thallium lithium iodide (TlLiI2) [P4/mmm, No. 123]; DFT-PBEsol; hole eff. mass (directional harmonic avg.) 0.488 m0
W3MoSe6Te2 [P3m1, No. 156], under biaxial strain of +1.5% in the (0001) plane; DFT (LDA); hole eff. mass (directional harmonic avg.) 0.740 m0
beta-SiBr4, under uniaxial strain of +1.5% in the [001] direction, other dimensions fixed; DFT (LDA); hole eff. mass (directional harmonic avg.) 2.390 m0
GaAl2As3 [P3m1], +1.6% uniaxial strain along [1-100]; DFT (LDA); hole eff. mass (directional harmonic avg.) 0.175 m0; strain energy per atom 1.985 meV/atom; uniaxial stress (tension positive) 1.791 GPa
thallium titanium tin fluoride (Tl4TiSnF12) [P-3m1, No. 164]; DFT (LDA); hole eff. mass (directional harmonic avg.) 1.435 m0
lead titanium tin oxide (Pb2TiSnO6) [P4/mmm, No. 123]; DFT-PBE (remark: doubtful); hole eff. mass (directional harmonic avg.) 0.535 m0
gold scandium oxide (AuScO2) [R-3m, No. 166]; DFT-PBE; hole eff. mass (directional harmonic avg.) 0.413 m0
Tl3AsS3 [R3m], at 1.5 GPa; GLLB-SC; hole eff. mass (directional harmonic avg.) 0.417 m0
Sb3N5 [Cmcm, No. 63]; DFT-PBEsol (remark: doubtful); hole eff. mass (directional harmonic avg.) 1.108 m0
zirconium titanium oxide (ZrTi3O8) [P-4m2, No. 115], under biaxial strain of -2.4% in the (110) plane; DFT-PBE (remark: doubtful); hole eff. mass (directional harmonic avg.) 1.912 m0
AlB5N6 [R32, No. 155], under biaxial strain of -2% in the (0001) plane; revPBE+D3(BJ); hole eff. mass (directional harmonic avg.) 0.984 m0
SnGeSi2O8 [C2, No. 5], uniaxially strained by -0.8% along [100]; DFT-PBEsol; hole eff. mass (directional harmonic avg.) 3.401 m0; strain energy per atom 0.188 meV/atom; uniaxial stress (tension positive) -0.214 GPa